- RaSn3S4 (space group Pm): r²SCAN+rVV10 cell volume per atom 27.3 Å³/atom
- Li7AmO6 (space group R3): r²SCAN cell volume per atom 9.9 Å³/atom
- NiMn2N2 (space group I4/mmm): r²SCAN cell volume per atom 9.7 Å³/atom
- Mg8Zn2Sn (space group C2/m): r²SCAN cell volume per atom 20.9 Å³/atom
- CaMnCl4 (space group P2/m): r²SCAN+U+rVV10 cell volume per atom 25.1 Å³/atom
- Ag3RuF7 (space group Cm): r²SCAN cell volume per atom 13.8 Å³/atom
- RbLu(NH2)4 (space group C2/c): r²SCAN cell volume per atom 11.3 Å³/atom
- Dy3Pt2Ga9 (space group Immm): r²SCAN cell volume per atom 18.1 Å³/atom
- Sc4Zn3Si (space group R-3m): r²SCAN cell volume per atom 18.1 Å³/atom
- Cs3NaHg2Cl8 (space group P-3m1): r²SCAN+rVV10 cell volume per atom 32.6 Å³/atom
- Ni7AlGe2 (space group I4/mmm): r²SCAN cell volume per atom 12.2 Å³/atom
- TlSrFeCl5 (space group C2/c): r²SCAN+U+rVV10 cell volume per atom 30.7 Å³/atom